At the HSE06 level, a neutral N-site vacancy (VN) (site 2 of 3) in Hf5MoN6 (P-6m2) (48-atom supercell) shows a density of states within about 0.4 eV of the Fermi level of 0.307 states/eV per atom. According to AM05, Sr2AuAl7 (P4mm) has a density of states within about 0.4 eV of the Fermi level of 0.310 states/eV per atom.